Crystal & Symmetry & Case & Theory & Remark & γ$_{surf}$ [J/m²] \\
\hline
PbPtSe & P213 & (110) surface & r2SCAN & - & 0.77 \\
Cs$_{3}$SI(100) & Pnma & - & r2SCAN & - & 0.16 \\
CuNbPtS4 & I-4 & (100) surface & r2SCAN & - & 0.49 \\
CoMo(10$\bar{1}$) & P2$_{1}$/m & - & PBEsol & - & 3.14 \\
NbMg$_{2}$N$_{3}$(010) & Cmc2$_{1}$ & - & r2SCAN & - & 1.70 \\
Cr$_{16}$NiBeCd$_{6}$S$_{32}$(001) & Cm & - & r2SCAN & may be polar & 0.99 \\
Fe$_{7}$WC(101) & I$\bar{4}$m2 & - & r2SCAN & - & 2.34 \\
ReYN$_{3}$(100) & Pnma & - & r2SCAN & - & 1.32 \\
NbMnSi & P-62m & (11-20) surface & r2SCAN & - & 2.49 \\
Mn$_{3}$NbTa$_{2}$(10$\bar{1}$0) & P$\bar{3}$m1 & spin-restricted & r2SCAN & - & 3.42 \\
NiAs-type MnSb & P63/mmc & (20-21) surface & r2SCAN & - & 0.81 \\
RaTl$_{2}$GeTe$_{4}$(110) & P$\bar{4}$2$_{1}$c & - & r2SCAN & - & 0.17 \\
Al$_{2}$CoMn$_{5}$Ta$_{4}$(001) & Amm2 & - & r2SCAN & - & 2.61 \\
Mn$_{3}$SrO$_{4}$(10$\bar{1}$0) & P6$_{3}$mc & - & r2SCAN+U & - & 0.71 \\
D024 HfPt3 & P63/mmc & (10-11) surface & r2SCAN & - & 2.31 \\
CoFeP(101) & Pnma & - & r2SCAN & - & 1.87 \\
NiZr$_{4}$Si$_{4}$(001) & C2/m & spin-restricted & r2SCAN & - & 1.83 \\
Li5GaS4 & P-42m & (100) surface & r2SCAN & - & 0.26 \\
NiPd2 & P-3m1 & (0001) surface & r2SCAN+rVV10 & - & 1.59 \\
Hg$_{2}$La(21$\bar{3}$0) & P6$_{3}$/mmc & - & r2SCAN & - & 0.77 \\
PdMn$_{3}$F$_{8}$(110) & Cmmm & - & r2SCAN+U & - & 0.70 \\
TcW$_{4}$(231) & I4/m & - & r2SCAN & - & 3.60 \\
Th2Mn3Al & R-3m & (10-17) surface & r2SCAN & - & 1.47 \\
BaCs$_{6}$Cl$_{8}$(311) & Fm$\bar{3}$m & - & r2SCAN & - & 0.20 \\
NiNb$_{3}$(210) & Pm$\bar{3}$n & spin-restricted & r2SCAN & - & 2.57 \\
AuRb(311) & Fm$\bar{3}$m & - & r2SCAN & - & 0.23 \\
fluorite-type PbO$_{2}$(211) & - & - & r2SCAN+rVV10 & perhaps lowered by a distortion & 0.91 \\
Cs2NiAs2 & Cmcm & (130) surface, no spin & r2SCAN & may be polar & 0.30 \\
SnHgK(10$\bar{1}$) & C2/m & - & r2SCAN+rVV10 & - & 0.34 \\
Pd$_{2}$NiMg(111) & P4/mmm & - & r2SCAN & - & 1.41 \\
Tc$_{4}$Al$_{6}$La$_{6}$Sr$_{9}$O$_{35}$(101) & Immm & - & r2SCAN & - & 1.44 \\
GaMg$_{3}$N$_{3}$(001) & Cc & - & r2SCAN & may be polar & 1.10 \\